First-principles data

tetragonal magnesium cadmium zinc sulfide Mg2CdZnS4 (I-42m), Ga replacing Cd (Ga_Cd), site fraction 1/4; r2SCAN+D3(BJ)-ATM; substitution energy 1.41 eV
tetragonal manganese nickel germanide MnNi4Ge6 (I-42m); DFT (r2SCAN); cell length a 6.226 Å; lattice parameter c 8.509 Å; ρ_calc 7.305 g/cm³; average nearest-neighbor distance ⟨dNN⟩ 2.352 Å; mean Ge–neighbor distance (4 nearest neighbors) 2.397 Å
BaI2O6 (C2/c), (110) surface, 12.3 Å film; vdW-DF-cx; ionization potential 6.29 eV
α-As2Te3 (C2/m), V substituting for As (6-fold site), 1 in 12; r2SCAN+rVV10; substitution energy -1.25 eV
tetragonal barium copper oxide Ba2CuO4 (I4/mmm), Au replacing Cu (Au_Cu), site fraction 1/5; DFT (r2SCAN); density of states within about 0.4 eV of the Fermi energy 0.396 states/eV per atom
rhombohedral magnesium beryllium zinc sulfide MgBe2Zn2S5 (R3m); DFT (r2SCAN); cell length a 3.695 Å; lattice parameter c 45.89 Å
La12InSn3 (P4/mmm), As substituting for Sn (site 1 of 2), 1 in 6; PET-MAD-S 1.6 (machine-learned potential); substitution energy -0.15 eV
KNa2P (Pmmn); HSE12; computed direct gap Eg,dir 1.090 eV
cubic intermetallic MoMnFeAl (F-43m); DFT (r2SCAN) (remark: without LO-TO splitting); maximum zone-center phonon frequency (no LO-TO splitting) 364 cm-1
In2Al9GeAs2Sb10 (Pm), close pair; hybrid DFT (HSE06); computed HOMO-LUMO gap 0.000 eV
hexagonal intermetallic Hf6GaBi2 (P-62m); DFT (r2SCAN); density of states within about 0.4 eV of the Fermi energy 0.353 states/eV per atom
orthorhombic GeSi11 (C222), C replacing Ge (C_Ge), site fraction 1/4; r2SCAN0; computed largest energy gap near the Fermi level 1.837 eV; computed HOMO-LUMO gap 1.837 eV
triclinic Al6AsPSb4 (P1), Pb replacing Al (Pb_Al) (site 6 of 6), site fraction 1/24; r2SCAN+rVV10; computed largest energy gap near the Fermi level 0.456 eV; computed HOMO-LUMO gap 0.000 eV
triclinic chromium silver oxide Cr3AgO8 (P-1), Mo replacing Cr (Mo_Cr) (6-fold site), site fraction 1/9; r2SCANh (remark: doubtful); computed largest energy gap near the Fermi level 0.822 eV
monoclinic AsBi2SbSc4 (P2/m), Te replacing Sb (Te_Sb), site fraction 1/4; DFT (PBEsol); substitution energy -0.66 eV
tetragonal intermetallic Zr2MoAu (P4/mmm); DFT (PBEsol) (remark: without LO-TO splitting); maximum zone-center phonon frequency (no LO-TO splitting) 228 cm-1
hexagonal intermetallic CaAu5 (P6/mmm); DFT (PBEsol) (remark: doubtful); density of states within about 0.4 eV of the Fermi energy 0.374 states/eV per atom
Y3Zn2Ga (P-3m1); vdW-DF (remark: doubtful: it includes the strain energy of another functional's geometry); E_form -0.45 eV/atom
tetragonal CN3Nb2Ti2 (P4mm), S replacing N (S_N) (site 3 of 3), site fraction 1/12; DFT (r2SCAN); cell length a 3.098 Å; lattice parameter c 9.005 Å; average distance from the impurity site to the 6 nearest atoms 2.468 Å; per-atom volume change ΔV/V0 4.901 %
Sc6TeO12 (R-3), (10-11) surface, 11.8 Å film; N12-SX; computed direct gap Eg,dir 4.823 eV
rhombohedral magnesium rhodium germanide Mg3Rh3Ge (R-3m), neutral missing Ge atom (v_Ge), supercell size: 28 atoms, reference: pure elements; PET-OMAD-S (machine-learned potential); defect formation energy 3.48 eV
Sc6Si2C (Fm-3m), (111) surface, 15.0 Å film; DFT (PBEsol); density of states within about 0.2 eV of the Fermi energy 1.080 states/eV per atom
orthorhombic ClH2LiO (Pmma), F replacing O (F_O), site fraction 1/8; r2SCAN+rVV10 (remark: doubtful: the cell's symmetry or starting geometry may have kept it from a lower structure); substitution energy 4.79 eV
hexagonal intermetallic Zr2Ta3Ir (P63/mmc), (10-10) surface plane, 4.8-Å-thick slab; DFT (r2SCAN); work function 3.80 eV
triclinic intermetallic Ag7Al3 (P-1), (100) surface plane, 7.8-Å-thick slab; N12 (remark: doubtful: it includes the strain energy of another functional's geometry); surface formation energy 1.12 J/m^2
cubic intermetallic VMo (Pm-3m); DFT (r2SCAN); average volume per atom 14.3 Å3/atom
Ti2Bi (I4/mmm); DFT (LDA) (remark: doubtful: it includes the strain energy of another functional's geometry); E_form -0.18 eV/atom
D022 vanadium trialuminide, Si replacing vanadium (Si_V), site fraction 1/9; vdW-DF-cx; density of states within about 0.4 eV of the Fermi energy 0.466 states/eV per atom
tetragonal intermetallic MgRh2Ga4 (P42/mnm); DFT (r2SCAN); cell length a 8.713 Å; lattice parameter c 2.940 Å
tetragonal intermetallic SrRhAuGa2 (P4/nmm); DFT (PBEsol) (remark: without LO-TO splitting); maximum zone-center phonon frequency (no LO-TO splitting) 246 cm-1
rhombohedral AsGa6NP4 (R3); DFT (r2SCAN); computed energy gap 0.70 eV
orthorhombic HfTe5 (hafnium pentatelluride) (Cmcm), Na replacing Hf (Na_Hf), site fraction 1/6; r2SCAN+rVV10; cell length a 4.014 Å; length of lattice vector b 15.05 Å; lattice parameter c 13.63 Å; average distance from the impurity site to the 8 nearest atoms 3.211 Å; per-atom volume change ΔV/V0 2.295 %